Calculated properties

Q: What does r2SCAN+rVV10 shifted to the HSE06 gap give for C<sub>13</sub>H<sub>14</sub>FNO<sub>6</sub> [P-1]?
A: The photon energy at which the direct absorption coefficient reaches 1 μm⁻¹ is 3.62 eV, the calculated absorption onset relative to the band gap is 0.02 eV, the photon energy at which the direct absorption coefficient reaches 10 μm⁻¹ is 3.97 eV, the direct contribution to the absorption coefficient at 589 nm is 0.00 per μm and the photovoltaic efficiency limit of a 0.5 μm film from direct optical transitions is 0.7 %.

Q: What does r2SCAN+rVV10 give for CdAlSbPo [R3m]?
A: The average Bader volume of Cd is 25.8 Å3, the average Bader volume of Al is 11.4 Å3, the average Bader volume of Sb is 48.8 Å3 and the average Bader volume of Po is 45.8 Å3.

Q: What does DFT-r2SCAN give for CuYSrSi<sub>3</sub> [Fmmm]?
A: The dip position in the reflection spectrum is 450 nm and the reflectance at the local minimum of the reflection spectrum is 40 %.

Q: What does r2SCAN shifted to the HSE06 gap give for Ra3HfSn2O9 [P-3m1]?
A: The photon energy at which the direct absorption coefficient reaches 1 μm⁻¹ is 4.07 eV, the calculated absorption onset relative to the band gap is 0.17 eV, the photon energy at which the direct absorption coefficient reaches 10 μm⁻¹ is 5.05 eV, the direct contribution to the absorption coefficient at 589 nm is 0.00 per μm and the photovoltaic efficiency limit of a 0.5 μm film from direct optical transitions is 0.0 %.

Task: estimate the DFT-r2SCAN result for Mo<sub>2</sub>CaSrO<sub>8</sub> [I-4m2].
Answer: electron density-of-states effective mass 1.3 m_0, effective density of states in the conduction band at 300 K 3.5e+19 cm⁻³, gap to the next-higher conduction band 0.52 eV, hole effective mass m<sub>p</sub>* 6.3 m_0, m<sub>dh</sub>* 11 m_0 and effective valence band density of states (300 K) 9.6e+20 cm⁻³

Q: What does r2SCAN+rVV10 give for BaAg2Se2 [P-3m1]?
A: The mean atomic volume is 26 Å3/atom.

Q: What does DFT-r2SCAN give for Ba2Pd2Ga [Fdd2]?
A: The calculated energy gap is 0.0 eV.

Task: estimate the DFT-HSE06 result for InNiCu<sub>2</sub>S<sub>4</sub> [I-42m].
Answer: calculated minimum vertical gap between the valence and conduction bands 0.41 eV

Task: estimate the r2SCAN+rVV10 result for Pt2SnSe6 [C2/m].
Answer: compression modulus 42 GPa

Q: What does DFT-HSE06 give for RuCa<sub>2</sub>NaO<sub>6</sub> [P2<sub>1</sub>/c]?
A: The calculated energy gap is 1.1 eV.

Q: What does DFT-r2SCAN give for Pt4InP [P4/mmm]?
A: The electronic density of states N(E<sub>F</sub>) with SO coupling is 0.30 per eV per atom.

Q: What does DFT-r2SCAN give for Sn<sub>3</sub>Pt<sub>2</sub>MgSr<sub>2</sub> [Cm]?
A: The ρλ figure of merit along the worst transport axis is 39.2 ×10⁻¹⁶ Ω m².

Q: What does r2SCAN shifted to the HSE06 gap give for Sn<sub>2</sub>Zn<sub>2</sub>Na<sub>3</sub>Rb [Pm]?
A: The calculated absorption onset relative to the band gap is 0.33 eV, the photon energy at which the direct absorption coefficient reaches 10 μm⁻¹ is 1.43 eV, the direct contribution to the absorption coefficient at 589 nm is 63 per μm and the photovoltaic efficiency limit of a 0.5 μm film from direct optical transitions is 1.4 %.

Task: estimate the DFT-r2SCAN result for SrSbO2Te [Cmcm].
Answer: average Sr Bader charge 1.59 e, average Sb Bader charge 1.84 e, average O Bader charge -1.36 e and average Te Bader charge -0.72 e

Task: estimate the r2SCAN+rVV10 result for CuPtSe4 [C2/m].
Answer: imaginary dielectric function ε<sub>2</sub> (interband only) at 3 eV 10 and imaginary dielectric function ε<sub>2</sub> (interband only) at 5 eV 4.7

Q: What does DFT-r2SCAN give for Al<sub>3</sub>Ga<sub>8</sub>Ca<sub>3</sub> [Immm]?
A: The density of states at the Fermi energy is 0.31 per eV per atom.

Q: What does DFT-r2SCAN give for MgPa<sub>2</sub>Ca<sub>3</sub>P<sub>6</sub> [C2/m]?
A: The r2SCAN E<sub>g</sub> w/o SOC is 1.22 eV.

Q: What does DFT-r2SCAN give for Bi<sub>2</sub>Pd<sub>7</sub>La [I4/mmm]?
A: The mean atomic volume is 20 Å3/atom.

Q: What does DFT-HSE06 give for In<sub>2</sub>Zr<sub>6</sub>S [Fm-3m]?
A: The calculated minimum vertical gap between the valence and conduction bands is 0.20 eV, the calculated band gap including spin-orbit coupling is 0.13 eV and the calculated minimum direct band gap with spin-orbit coupling is 0.20 eV.

Q: What does DFT-r2SCAN give for Nb32N3 [P2/m]?
A: The average Nb Bader charge is 0.17 e and the average N Bader charge is -1.77 e.

Q: What does r2SCAN+rVV10 give for CuTbSrTe<sub>3</sub> [Cmcm]?
A: The c-axis hole effective mass is 0.44 m_0, the hole mass along the a-axis is 0.46 m_0 and the effective hole mass parallel to b is 1.1 m_0.

Q: What does r2SCAN+U give for SnFe<sub>2</sub>Ba<sub>3</sub>O<sub>9</sub> [P-3m1]?
A: The logarithmic volume derivative of the magnetic moment is 0.50 and the bulk modulus B is 144 GPa.

Task: estimate the r2SCAN+U result for Li4HfVO6 [C2].
Answer: shortest V–O distance 1.88 Å, shortest Li–O distance 2.03 Å and shortest Hf–O distance 2.05 Å

Task: estimate the r2SCAN+rVV10 result for C<sub>16</sub>H<sub>10</sub>BrNO<sub>3</sub> [P-1].
Answer: average C Bader charge 0.24 e, average H Bader charge 0.13 e, average O Bader charge -1.21 e, average N Bader charge -1.33 e and average Br Bader charge -0.12 e